Calculated properties

Within DFT-PBEsol, a 2D slab of SnSSe (ε_biax = +0.8% in plane) is found to have a me* of 0.33 m_e.
Within DFT-PBEsol, ScAlN2 (space group P4/mmm) (-1.6% biaxial strain in the (110) plane) is found to have a me* of 0.19 m_e.
Mo4SeTe7 (space group P3m1, #156) (+0.5% biaxial strain parallel to (0001)) was studied in DFT (LDA) (remark: doubtful), where its me* equals 0.82 m_e.
LiLaTi2O6 (space group I-42m) (at 1.5 GPa) was studied in DFT-r2SCAN (remark: doubtful), where its me* equals 0.77 m_e.
Within DFT-PBEsol, BaSrTi2O6 (space group I4mm, #107) is found to have a me* of 0.57 m_e.
Sn2SrCaTi4O12 (space group I4/mmm, #139) was studied in PBE+U (remark: doubtful), where its me* equals 0.66 m_e.
alpha-HgS (-2.25% (10-10) biaxial strain, out-of-plane dimension fixed) was studied in PBE+D3(BJ), where its me* equals 0.67 m_e. Measurements on unstrained HgS (zinc blende, F-43m) find an electron mass of 0.05 m_e.
Within DFT-PBEsol, NaAlTe2 (space group I4/mcm, #140) ([100] axis strained uniaxially by +4.5%) is found to have a me* of 0.28 m_e.
CdZn3Se4 (space group Amm2) was studied in DFT-PBE, where its me* equals 0.08 m_e.
Within DFT-r2SCAN, In2AlP2As (space group P3m1, #156) (-3% biaxial strain parallel to (0001)) is found to have a me* of 0.11 m_e.
Within DFT-r2SCAN, YAlO3 (space group R3m) (on the lattice of ScAlO3) is found to have a me* of 0.76 m_e.
Within DFT-PBEsol, In3ScAl2N6 (space group P31m, #157) is found to have a me* of 0.19 m_e.
HgMg5Te6 (space group Cm, #8) was studied in DFT-r2SCAN, where its me* equals 0.21 m_e.
AlInO3 (space group R3c, #161) (at a pressure of 15 GPa) was studied in DFT (LDA), where its me* equals 0.32 m_e.
Within DFT (LDA), InGaAlN3 (space group P3m1) is found to have a me* of 0.14 m_e.
Within optB86b-vdW, Mg2GeO4 (space group P-3m1, #164) is found to have a me* of 0.38 m_e.
α-NaS was studied in DFT-PBE, where its me* equals 0.36 m_e.
SnBr2 (space group Pnma, #62) (-2.4% biaxial strain parallel to (001)) was studied in rev-vdW-DF2, where its me* equals 0.54 m_e.
Within DFT-PBE, AgPbLaTeO6 (space group F-43m) (remark: doubtful: the gap is so narrow that the bands may be inverted) is found to have a me* of 0.43 m_e.
ScBiGa2O6 (space group R3) was studied in DFT-PBE, where its me* equals 0.71 m_e.
Within DFT-PBE, LuYTa2O8 (space group C2, #5) (remark: doubtful) is found to have a me* of 1.44 m_e.
SrCaPbTiO6 (space group I-4, #82) (-2.25% (001) biaxial strain, out-of-plane dimension fixed) was studied in DFT-PBEsol, where its me* equals 0.43 m_e.
NaNbSe2 (space group P6_3/mmc, #194) was studied in DFT-PBE, where its me* equals 0.51 m_e.
Within DFT-r2SCAN, Mg3S2Te (space group P3m1, #156) is found to have a me* of 0.26 m_e.
Within DFT-PBE, KBiZr2O6 (space group Amm2, #38) is found to have a me* of 1.07 m_e.
Within DFT-PBE, Li2MgSb2O7 (space group I4/mmm, #139) (at a pressure of 12 GPa) (remark: doubtful) is found to have a me* of 0.42 m_e.
Within AM05, Cs2SrV4O12 (space group P4/mmm, #123) is found to have a me* of 2.29 m_e.
LaAlO3 (space group I4/mcm, #140) was studied in DFT-r2SCAN, where its me* equals 0.56 m_e.
Within DFT-PBE, Se (space group P3_121, #152) is found to have a me* of 0.09 m_e.
Ta2O5 (space group Cmmm, #65) (+2% biaxial strain parallel to (100)) was studied in GLLB-SC (remark: doubtful), where its me* equals 0.59 m_e.
Within r2SCAN+D3(BJ), wurtzite CuCl (space group P63mc) (-1.6% uniaxial strain along [1-100]) is found to have a me* of 0.27 m_e. When unstrained CuCl (zinc blende, F-43m) is measured, the electron mass is 0.42 m_e.
ZnGa2S2Se2 (space group C2, #5) was studied in DFT-PBE, where its me* equals 0.18 m_e.